First-principles data

RuNbO4 (Cmmm)
functional: PBEsol
density of states within about 0.4 eV of the Fermi level: 0.639 states/eV per atom
highest zone-centre vibration of the computed cell: 686.6 cm⁻¹
largest spin moment on one atom: 0.234 μB

HfIrO₈Ru₂ (P2/m, #10)
functional: PBE
density of states within about 0.4 eV of the Fermi level: 0.558 states/eV per atom

NbW2MoSi8 (P2/m), -0.5% biaxial strain in the (010) plane
functional: PBE
density of states within about 0.4 eV of the Fermi level: 0.206 states/eV per atom

Ir₂O₈RuW (Pmmm, #47)
functional: TPSS
density of states within about 0.4 eV of the Fermi level: 0.450 states/eV per atom

As₂BaCoCu (F222, #22)
functional: PBE
density of states within about 0.4 eV of the Fermi level: 0.789 states/eV per atom
largest spin moment on one atom: 1.058 μB

SSnTe (P3m1, #156), under 2 GPa
functional: r2SCAN+rVV10
density of states within about 0.4 eV of the Fermi level: 0.323 states/eV per atom

Au₆HfIn₆Zr₃ (I-42m, #121), (001) in-plane biaxial strain of -1.6%
functional: r²SCAN
density of states within about 0.4 eV of the Fermi level: 0.587 states/eV per atom
mean in-plane stress, positive in tension: -2.697 GPa

cubic BaFeO₃ (Pm-3m, #221), (111)-layered antiferromagnetic order
functional: PBEsol
density of states within about 0.4 eV of the Fermi level: 0.318 states/eV per atom
largest spin moment on one atom: 2.786 μB
energy relative to the ferromagnetic start: 207.9 meV per Fe atom

S₆SnTa₃ (P6₃/mcm, #193)
functional: r²SCAN
density of states within about 0.4 eV of the Fermi level: 0.245 states/eV per atom

RuIrO4 (P-421m), +3% biaxial strain in the (110) plane, other dimensions held
functional: BLYP
density of states within about 0.4 eV of the Fermi level: 0.525 states/eV per atom

SSeTi (P-6m2, #187), P-6m2 ordering, 0% unlike pairs
functional: rev-vdW-DF2
density of states within about 0.4 eV of the Fermi level: 0.402 states/eV per atom

S₄TaW (P-3m1, #164)
functional: vdW-DF-cx
density of states within about 0.4 eV of the Fermi level: 0.319 states/eV per atom